triclinic Mn₃CrP₆Te₂O₂₄ [P1, no. 1]; r2SCAN+U; B0 42 GPa
tetragonal Ca₂Pd₄GeSb₃ [P4̄m2, no. 115]; r2SCAN meta-GGA; ε2^inter(0.5 eV) 61; ε2^inter(0.75 eV) 41; ε2^inter(1 eV) 30; ε2^inter(1.25 eV) 21; ε2^inter(1.5 eV) 16; ε2^inter(2 eV) 8.0